When Zr6MnSe2 (space group P-62m, no. 189) is calculated with r²SCAN, the interband ε2 (0.5 eV) is 73, the interband ε2 (0.75 eV) is 58, the interband ε2 (1 eV) is 38, the interband ε2 (1.25 eV) is 37, the interband ε2 (1.5 eV) is 33 and the interband ε2 (2 eV) is 25.
We ran HSE on Ta2Co2GaSb (space group I-42d, no. 122) and found that its theoretical least direct gap is 1.43 eV, its theoretical band gap with spin-orbit coupling is 1.38 eV and its theoretical least direct gap with spin-orbit coupling is 1.38 eV.